Simulation summary

| compound | symmetry | case | theory | γ_surf [J/m^2] |
|---|---|---|---|---|
| Ag2GeSbS4 | Pmn21 | (010) surface plane, thickness t = 12.0 Å | GGA-PBEsol | 0.22 |